First-principles data

hydroxylated m-HfO2(-111) surface with terminal OH, bridging OH and H2O coverages of 2.3, 2.3 and 2.3 nm⁻², Hf atom (bonded to 4 Cl, and to 2 O of the surface) of intact adsorbed HfCl4, at a coverage of 0.76/nm² | r²SCAN ΔSCF on r²SCAN+rVV10 geometries (remark: its lab check passed, but had no case like this; its calibration, in a metal, may not carry over; a bond of the surface opens; less sure for a transition metal in a compound) | BE(Hf 4f7/2) relative to E_vac of the surface prior to adsorption (single-line experimental calibration): 21.96 eV
reaction CHCHCCHCCH* + O* → CHCHCCHCC* + OH* on the Ir(100) surface | RPBE//rev-vdW-DF2 | activation barrier from reactants adsorbed at infinite separation: 1.15 eV
amorphous mixed oxide of indium, gallium and zinc in the atomic proportions 1:4:1, Ga atom (bonded to 5 O; 2.58 Å from the defect) at an O vacancy holding two H (charge +2; as one H on metal and a hydroxyl; the missing O was bonded to 1 In, 1 Ga and 1 Zn; nearest metals Ga at 2.1 Å, Zn at 2.2 Å, In at 2.7 Å, Ga at 2.8 Å and Zn at 3.1 Å) | LAK on r²SCAN geometries (remark: such values missed their lab check; a learned potential made the glass) | ⁷¹Ga QCC (C_Q): 11.3 MHz
alpha-aluminium oxide (R-3c), Y–O defect pair (Y_Al–O_i), charge +1, spin 1/2, about C1 symmetry, nucleus: O with 3 Al at 1.82 to 1.95 Å and 1 Y at 2.08 Å, 2.38 Å from the atom with the most spin | r²SCAN on HSE06 geometries (remark: in a test radical the isotropic part was over 25% off the all-electron value) | Fermi contact hyperfine coupling a_iso of ¹⁷O: -6.80 MHz | anisotropic part b of the ¹⁷O hyperfine interaction (A∥ = a_iso + 2b): -5.88 MHz
vacuum-separated Hf0.5Zr0.5O2 (110) slab containing 8 cation layers and constructed from the monoclinic structure (space group P21/c), alternating Hf and Zr planes, 1 × (2 N substituted for 3 O) per 38 Å² cell on each surface | r²SCAN+rVV10 (remark: not checked against measurements) | average bond length in cation layer 1 from the surface with the higher vacuum level: 2.057 angstrom | average bond length in cation layer 2 from the surface with the higher vacuum level: 2.135 angstrom | average bond length in cation layer 3 from the surface with the higher vacuum level: 2.150 angstrom | average bond length in cation layer 4 from the surface with the higher vacuum level: 2.135 angstrom | average bond length in cation layer 5 from the surface with the higher vacuum level: 2.136 angstrom | average bond length in cation layer 6 from the surface with the higher vacuum level: 2.148 angstrom
diffusion of the pair of substitutional S and a vacancy on Si sites along the (114)[1-10] symmetric tilt grain boundary in C11b MoSi2 | DFT-PBEsol (remark: not checked against measurements) | defect formation energy at the boundary minus that of the same defect in bulk MoSi2: -2.57 eV
gaseous Te(OH)(OEt), name: ethoxo(hydroxo)tellurium | binary-encounter-Bethe (BEB) theory on Hartree-Fock orbitals with an ωB97M-V threshold (remark: this method missed its lab check) | maximum total electron ionization cross section σ_max: 12.9 Å²
titanium disilicide (Cmcm), vacancy-mediated vanadium diffusion, substituting for Ti, with an Ti vacancy partner, cell setting a < c < b | DFT-r2SCAN | Bader charge of V in the lowest-energy configuration: 0.91 e | local magnetic moment on V in the most stable configuration: 0 μ_B | ΔV_rel (ground state): -9.1 Å^3 | shortest V-Si distance in the lowest-energy state: 2.51 angstrom